{"formula": "first transition state in the aqueous cleavage of the Si-O bond of Si(OH)3-OGa(OH)2(H2O) (a cluster model of a silicate of Ga) by HF with H3O⁺", "case": "3 further explicit waters, etchant at 1 mol/L, its parts already together, associative path; at this point: Si-F forms", "xc": "ωB97M-V/SMD//B3LYP-D4", "Si-O Wiberg bond order (bond to the leaving group)": 0.75, "IAO charge on the central Si atom [e]": 1.89, "IAO charge on the leaving O [e]": -1.00, "Wiberg bond order (WBO) of the forming silicon–fluorine bond": 0.28}
{"formula": "second transition state in the aqueous cleavage of the Si-O bond of Si(OH)3-OB(OH)2 (a cluster model of borosilicate glass) by H2PO4⁻", "case": "3 further explicit waters, etchant at 1 mol/L, associative path; at this point: Si-O breaks and H transfer", "xc": "ωB97M-V/SMD//B3LYP-D4", "Si-O Wiberg bond order (bond to the leaving group)": 0.40, "IAO charge on the central Si atom [e]": 1.89, "IAO charge on the leaving O [e]": -0.78}
{"formula": "third intermediate in the aqueous cleavage of the Si-O bond of Si-OH at a corner of the cage Si4O6, whose other corners bear H (a cluster model of SiO2) by water", "case": "3 further explicit waters, in pure water, associative path; at this point: adduct", "xc": "ωB97M-V/SMD//B3LYP-D4", "Si-O Wiberg bond order (bond to the leaving group)": 0.42, "IAO charge on the central Si atom [e]": 1.87, "IAO charge on the leaving O [e]": -0.71}
{"formula": "second transition state in the aqueous cleavage of the Si-O bond of SiF-O at a corner of the cube Si8O12, whose other corners bear H (a cluster model of SiO2) by OH⁻", "case": "3 further explicit waters, etchant at 1 mol/L, associative path; at this point: Si-O breaks", "xc": "ωB97M-V/SMD//B3LYP-D4", "Si-O Wiberg bond order (bond to the leaving group)": 0.21, "IAO charge on the central Si atom [e]": 1.95, "IAO charge on the leaving O [e]": -1.02}
{"formula": "intermediate in the aqueous cleavage of the Si-O bond of Si(OH)3-OTi(OH)3 (a cluster model of a silicate of Ti) by HF with H3O⁺", "case": "3 further explicit waters, etchant at 1 mol/L, its parts already together, associative path; at this point: adduct", "xc": "ωB97M-V/SMD//B3LYP-D4", "Si-O Wiberg bond order (bond to the leaving group)": 0.51, "IAO charge on the central Si atom [e]": 1.92, "IAO charge on the leaving O [e]": -0.70, "bond order (Wiberg) of the new Si–F linkage": 0.49}
{"formula": "third transition state in the aqueous cleavage of the Si-O bond of Si(OH)2-O in the ring Si(OH)2O(SiH2O)3 (a cluster model of SiO2) by H2PO4⁻", "case": "3 further explicit waters, etchant at 1 mol/L, associative path; at this point: Si-O breaks", "xc": "ωB97M-V/SMD//B3LYP-D4", "Si-O Wiberg bond order (bond to the leaving group)": 0.22, "IAO charge on the central Si atom [e]": 1.89, "IAO charge on the leaving O [e]": -0.86}
{"formula": "third transition state in the aqueous cleavage of the Si-O bond of Si(CH3)(OH)2-OSi(OH)3 (a cluster model of a low-k organosilicate) by H2F3⁻", "case": "3 further explicit waters, etchant at 1 mol/L, associative path; at this point: Si-O breaks", "xc": "ωB97M-V/SMD//B3LYP-D4", "Si-O Wiberg bond order (bond to the leaving group)": 0.18, "IAO charge on the central Si atom [e]": 1.86, "IAO charge on the leaving O [e]": -0.90}
{"formula": "first saddle point on the reaction path for Si–O bond rupture by H3PO4 in water-solvated SiF3-OSiH3 (cluster model for SiO2)", "case": "6 further explicit waters, etchant at 1 mol/L, associative path; at this point: Si-O forms", "xc": "ωB97M-V/SMD//B3LYP-D4", "Si-O Wiberg bond order (bond to the leaving group)": 0.77, "IAO charge on the central Si atom [e]": 2.07, "IAO charge on the leaving O [e]": -1.02, "Wiberg bond order (WBO) of the forming silicon–oxygen bond": 0.21}
{"formula": "the second intermediate in the aqueous cleavage of the Si-O bond of Si(OH)3-OSi(OSiH3)3 (a cluster model of SiO2) by HF2⁻", "case": "3 further explicit waters, etchant at 1 mol/L, associative path; at this point: adduct", "xc": "ωB97M-V/SMD//B3LYP-D4", "Si-O Wiberg bond order (bond to the leaving group)": 0.31, "IAO charge on the central Si atom [e]": 1.92, "IAO charge on the leaving O [e]": -0.88, "bond order (Wiberg) of the new Si–F linkage": 0.52}
{"formula": "the intermediate in the aqueous cleavage of the Si-O bond of Si(CH2CH2CF3)(CH3)2-OSiH3 (a cluster model of a silylated oxide or low-k film) by HF", "case": "3 further explicit waters, etchant at 1 mol/L, associative path; at this point: adduct", "xc": "ωB97M-V/SMD//B3LYP-D4", "Si-O Wiberg bond order (bond to the leaving group)": 0.48, "IAO charge on the central Si atom [e]": 1.54, "IAO charge on the leaving O [e]": -1.01, "bond order (Wiberg) of the new Si–F linkage": 0.31}
{"formula": "second intermediate in the aqueous cleavage of the Si-N bond of Si(NHSiH3)3-NH2 (a cluster model of silicon nitride) by HO2⁻ (keeping its O-O bond)", "case": "3 further explicit waters, etchant at 1 mol/L, associative path; at this point: adduct", "xc": "ωB97M-V/SMD//B3LYP-D4", "bond order (Wiberg) of the new Si–O linkage": 0.66}
{"formula": "first transition state in the aqueous cleavage of the Si-O bond of Si(NH2)(OH)2-OSiH3 (a cluster model of silicon oxynitride) by HF2⁻ with NH4⁺", "case": "3 further explicit waters, etchant at 1 mol/L, its parts already together, associative path; at this point: Si-F forms", "xc": "ωB97M-V/SMD//B3LYP-D4", "Si-O Wiberg bond order (bond to the leaving group)": 0.74, "IAO charge on the central Si atom [e]": 1.91, "IAO charge on the leaving O [e]": -1.01, "Wiberg bond order (WBO) of the forming silicon–fluorine bond": 0.13}